Simulation summary

- Au2SbI (P-3): r²SCAN+rVV10 average volume per atom 28.1 A^3/atom